compound; symmetry; method; remark; result
Ba2Si5N8; Pmn21, No. 31; r²SCAN; signs depend on the cell's orientation; "piezoelectric constant d15 1.7 pC/N; piezoelectric constant d24 0.6 pC/N; piezoelectric constant d31 0.5 pC/N; piezoelectric constant d32 0.6 pC/N; piezoelectric constant d33 -1.0 pC/N"
InZn3AgS5; P1, No. 1; r²SCAN; signs depend on the cell's orientation; "piezoelectric constant d21 0.0 pC/N; piezoelectric constant d22 -0.1 pC/N; piezoelectric constant d23 0.0 pC/N; piezoelectric constant d24 -0.3 pC/N; piezoelectric constant d25 -0.3 pC/N; piezoelectric constant d26 -6.5 pC/N"
Nb3Sc11O24; P1, No. 1; r²SCAN; signs depend on the cell's orientation; "piezoelectric constant d31 1.1 pC/N; piezoelectric constant d32 -1.1 pC/N; piezoelectric constant d33 -1.3 pC/N; piezoelectric constant d34 6.5 pC/N; piezoelectric constant d35 5.9 pC/N; piezoelectric constant d36 -4.6 pC/N"
Ca4TbO(BO3)3; Cm; r²SCAN; signs depend on the cell's orientation; "piezoelectric constant d11 1.7 pC/N; piezoelectric constant d12 3.3 pC/N; piezoelectric constant d13 -3.5 pC/N; piezoelectric constant d15 5.5 pC/N; piezoelectric constant d24 8.2 pC/N; piezoelectric constant d26 11.2 pC/N"